Simulation summary

With DFT (r2SCAN), we obtain for Hf hopping between interstitial positions in rhombohedral AlLaO3 [R-3c, #167] (q=+2, unpaired electrons: 2) (remark: In HSE06 the form with 0 unpaired electrons is 0.05 eV lower, and its own barrier is 2.66 eV) a migration barrier (in all three dimensions) of 2.29 eV.
With r²SCAN with HSE06 band edges, we obtain for substitutional N in hexagonal diamond Si a zero phonon line (electron capture at charge 0) of 0.51 eV, a relaxation energy (electron capture at charge 0) of 0.35 eV, a mean phonon energy (electron capture at charge 0) of 12 meV, a lower bound on the Huang Rhys factor (electron capture at charge 0) of 29.9 and a classical barrier to nonradiative capture (electron capture at charge 0) of 0.02 eV.
Calculations on the Sn vacancy in W8Sn5O22 [P63/m, #176] (site 4f at 1/3 2/3 0.07, in the growth that favours it most) with r²SCAN with HSE06 band edges yield a formation energy with Fermi level in mid gap of 1.97 eV.
With r²SCAN+rVV10, we obtain for the (010) surface of C2H7GdO8S [P-1] (ending in H (out of HO) over C (out of CH2O), H2O (out of CH2O), H, C, O (out of HO) and H) a surface energy of 0.3 J/m².
Calculations on the (0001) surface of Sr2LaMg9 [R-3m] (ending in half a plane of Mg over Sr) with DFT (r2SCAN) yield a work function of 2.7 eV.
With hybrid DFT (HSE06), we obtain for the (100) surface plane of Rb3AsO4 [Pnma, #62] (O termination above 2 Rb, from the bulk band edges) an ionization potential of 6.4 eV.
With DFT (r2SCAN), we obtain for the (100) surface of Li2SrGeS4 [I-42m] (ending in 2 S over Li2SrGe) a surface energy of 0.5 J/m².
Calculations on the (10-2) surface plane of alpha-AlCaF5 (F termination above CaAlF3, from the bulk band edges) with DFT (r2SCAN) yield an ionization potential of 8.6 eV.
With r²SCAN with HSE06 band edges, we obtain for the O vacancy in Dy4Ba3O9 [R32, #155] (site 9d at 0.56 0 0) (remark: further charges may be stable; The perfect crystal gains by a distortion that a defect or a carrier set off in another calculation, so it is probably unstable at 0 K, and these numbers are for the undistorted form; 4f levels left out) a transition level above valence band (+2/+1) of 3.03 eV, a transition level below conduction band (+2/+1) of 1.68 eV, a transition level above valence band (+1/0) of 3.93 eV and a transition level below conduction band (+1/0) of 0.78 eV.
With r²SCAN+rVV10 with HSE06 band edges, we obtain for a native S interstitial in Bi2La4S9 [Pnma, #62] (remark: further charges may be stable) a transition level above valence band (0/-2) of 1.69 eV and a transition level below conduction band (0/-2) of 0.02 eV.
With DFT (r2SCAN), we obtain for the (110) surface plane of Cu3Au-type Mn3Ge (a half layer of Mn termination above MnGe) a moment within spheres of topmost atoms (Mn) of 3.98 μB.
Calculations on the (102) surface of AgCu3In4Te8 [P1] (ending in Te over Cu2In2Te2, from the bulk band edges) with r²SCAN+rVV10 yield an electron affinity of 4.4 eV.
With hybrid DFT (HSE06), we obtain for P on Si's site in 27R-SiC [R3m] (site 3a at 0 0 0.3) a transition level above valence band (+1/0) of 2.86 eV and a transition level below conduction band (+1/0) of 0.06 eV. As measured, SiC (6H, P63mc) has a defect level below the conduction band of 110 meV (for P, donor, quasicubic (k1, k2) sites unresolved, P-implanted and annealed layer, electrical measurements) and a defect level below the conduction band of 73.5 meV (for P, donor, one of three levels).
With hybrid DFT (HSE06), we obtain for Si hopping between interstitial positions in tetragonal TiSrO3 [I4/mcm, #140] (q=+4) a migration barrier (in all three dimensions) of 1.47 eV.
Calculations on Y on Hf's site next to interstitial Cu in monoclinic HfO2 [P21/c] with PBE0 yield a transition level above valence band (+2/+1) of 1.23 eV, a transition level above valence band (+1/0) of 3.06 eV and a transition level above valence band (0/-2) of 5.42 eV.
Calculations on N on S's site in Cu2In2TeS3 [C2] (site 2b at 0 0.2 0.5) with r²SCAN with HSE06 band edges yield a unpaired electrons (charge 0) of 1 and a unpaired electrons (charge -1) of 0.00.